{"compound": "gas-phase ion-pair formation e⁻ + Sn(CH2SiMe3)Cl3 → SnCl3⁻ + CH2SiMe3⁺ (rearranged) + e⁻", "method": "r2SCAN-D4//ωB97X-D3(BJ)", "remark": "not checked against measurements", "thermochemical threshold energy at 0 K [eV]": 5.29}
{"compound": "amorphous mixed oxide of indium, gallium and zinc in the atomic proportions 1:3:6", "system": "Zn atom (neighbours O at 2.01, 2.04, 2.05 and 2.33 Å; H at 1.64 Å; nearest metal Zn at 2.67 Å; 1.64 Å from the defect) at interstitial H (charge -1; as H on metal; nearest metals Zn at 1.6 Å, Zn at 1.7 Å, Zn at 2.7 Å, Zn at 3.0 Å and Zn at 3.0 Å)", "method": "DFT (r2SCAN)", "remark": "not checked against measurements; a learned potential made the glass; usually not the lowest form at this charge; without the cell's charged background, about 0.2 eV higher per unit of positive charge; with the core hole its sign may differ", "initial-state Zn 1s binding-energy shift (relative to its element's mean in the defect-free film) [eV]": 0.61, "initial-state Zn 1s binding-energy shift (relative to the same atom without the defect) [eV]": 0.02}
{"compound": "non-crystalline In-Ga oxide of metal composition In:Ga = 1:2", "system": "In atom (neighbours O at 2.05, 2.12, 2.13, 2.13 and 2.32 Å; nearest metal In at 3.35 Å; 3.89 Å from the defect) at an O vacancy holding one H (charge 0; as H on metal; the missing O was bonded to 3 In and 1 Ga; nearest metals Ga at 1.8 Å, In at 2.2 Å, In at 2.4 Å, In at 2.8 Å and Ga at 3.0 Å)", "method": "LAK on r2SCAN geometries", "remark": "not checked against measurements; a learned potential made the glass; the isotropic part lacks core polarization; this form is never the stable one in HSE06", "isotropic ¹¹⁵In hyperfine coupling [MHz]": 66.1, "principal ¹¹⁵In hyperfine value (smallest in size) [MHz]": 64.0, "principal ¹¹⁵In hyperfine value (middle in size) [MHz]": 64.1, "principal ¹¹⁵In hyperfine value (largest in size) [MHz]": 70.1}
{"compound": "H-covered GaN(0001) surface", "system": "reaction H2O(g) + H* → OH* + H2(g) (exchange with a surface group; the molecule's H atom bonds to the surface group's H atom, and the rest of the molecule stays on the surface) at a surface Ga atom, H on three top atoms in four, 1.05 nm² cell", "method": "r2SCAN+rVV10", "remark": "the saddle covers only part of the step", "zero-point correction to the activation barrier (from the adsorbed state) [eV]": -0.16, "zero-point correction to the transition-state energy (relative to the separated reactants) [eV]": -0.05}
{"compound": "atomic Ti adlayer on Si-terminated C54-TiSi2(111)", "system": "1.36 nm² cell", "method": "RPBE//rev-vdW-DF2", "remark": "not checked against measurements; lies above a mixture of thinner and denser layers in rev-vdW-DF2; the program warned about an electronic state", "mean formation energy per adsorbate (4.4 per nm², against Ti(s)) [eV]": -0.15}
{"compound": "RhCl2* → RhCl* + Cl* on Rh(211)", "method": "harmonic transition-state theory on optB88-vdW//rev-vdW-DF2", "remark": "the same calculation in rev-vdW-DF2 missed its lab check on barriers", "log10 of the forward rate constant in s⁻¹ (200 °C)": 10.9, "log10 of the forward rate constant in s⁻¹ (300 °C)": 11.2, "log10 of the forward rate constant in s⁻¹ (400 °C)": 11.4, "log10 of the backward rate constant in s⁻¹ (300 °C, per site at unit coverages)": 8.2}
{"compound": "GaP", "space_group": "F-43m", "system": "Mn on Ga's site at the antiphase boundary on (110), after sliding sideways from the ideal structure, charge -1", "method": "r2SCAN (VASP)", "Bader charge of Mn (on the site nearest the fault plane) [e]": 0.8, "shortest Mn-P distance (on the site nearest the fault plane) [Å]": 2.366, "displacement of Mn off its site (on the site nearest the fault plane) [Å]": 0.18, "Bader charge of Mn (far from the fault) [e]": 1.0, "shortest Mn-P distance (far from the fault) [Å]": 2.394, "displacement of Mn off its site (far from the fault) [Å]": 0.00}
{"compound": "aqueous cleavage of the Si-O bond of SiF3-OB(OH)3⁻ (a cluster model of borosilicate glass) by F⁻", "system": "3 further explicit waters, etchant at 1 mol/L, associative path", "method": "ωB97M-V/C-PCM//B3LYP-D4", "remark": "this method missed its lab check; continuum solvation is poor at so high a charge", "Gibbs energy of the reactant complex relative to the separated reactants (25 °C) [kJ/mol]": 33.6, "Gibbs energy of the first transition state relative to the separated reactants (Si-F forms, 25 °C) [kJ/mol]": 43.4, "Gibbs energy of the first intermediate relative to the separated reactants (adduct, 25 °C) [kJ/mol]": -7.3, "Gibbs energy of the second transition state relative to the separated reactants (Si-O forms, 25 °C) [kJ/mol]": 26.1, "Gibbs energy of the second intermediate relative to the separated reactants (adduct, 25 °C) [kJ/mol]": 12.2, "Gibbs energy of the third transition state relative to the separated reactants (2 H transfers, 25 °C) [kJ/mol]": 44.7}
{"compound": "Y–In pair (neutral atoms, isolated)", "system": "lowest electronic state found, relative to the separate atoms", "method": "scalar-relativistic PBE0", "remark": "not checked against measurements", "interaction energy (0.7 Å apart) [eV]": 958.1, "interaction energy (0.8 Å apart) [eV]": 574.0, "interaction energy (0.9 Å apart) [eV]": 351.4, "interaction energy (1 Å apart) [eV]": 223.6, "interaction energy (1.1 Å apart) [eV]": 147.3, "interaction energy (1.2 Å apart) [eV]": 99.38}
{"compound": "fcc-Ir(111)/melt-quenched-Ti2ON/fcc-Ir(111) stack with a barrier of about 10 Å", "system": "the lowest in energy of 3 small samples, listed from the bottom up, close-packed rows parallel, the two leads aligned", "method": "r2SCAN + Landauer transport", "remark": "this method missed its lab check on sharp joins of pure metals; a learned potential made the glass", "specific resistance of one spin channel alone (spin up) [fΩ m²]": 12.0, "specific resistance of one spin channel alone (spin down) [fΩ m²]": 16.7}
{"compound": "gallium(III) arsenide", "system": "Mo in an interstitial position (Mo_i), neutral, 1e20 defects/cm³", "method": "PBEsol (partly with r2SCAN force constants) + T-matrix and Boltzmann transport", "remark": "the same calculation in r2SCAN missed its lab check; from a small supercell, whose images affect the defect strongly; the force constants are rough", "lattice thermal conductivity at 200 K [W/(m K)]": 24.9, "lattice thermal conductivity at 400 K [W/(m K)]": 14.4, "lattice thermal conductivity at 600 K [W/(m K)]": 10.2}
{"compound": "adsorbed WCl4 on W(110)", "method": "detailed balance with unit sticking on r2SCAN+rVV10//rev-vdW-DF2", "remark": "the same calculation in rev-vdW-DF2 missed its lab check on binding energies", "log10 of the desorption rate constant in s⁻¹ (200 °C)": -40.1, "log10 of the desorption rate constant in s⁻¹ (300 °C)": -29.9, "log10 of the desorption rate constant in s⁻¹ (400 °C)": -22.8}